Simulation summary

Q: What does DFT (PBEsol) give for Ge2BiSbTe4Se (Cm) (remark: doubtful: it includes the strain energy of another functional's geometry)?
A: The energy of formation is -0.09 eV/atom.

Q: What does PBE+D3(BJ) give for a two-dimensional structure of 1T-TaS2 (3 layers)?
A: The cleavage energy is 0.62 J/m2.